Computed values

Sc2BiSbS4 (space group C2) by PET-OMAD-S (machine-learned potential) (remark: doubtful: the cell and its end members may not have kept one structure) → ΔE_mix vs. C2/c ScBiS2 and C2/c ScSbS2 -1.854 meV atom⁻¹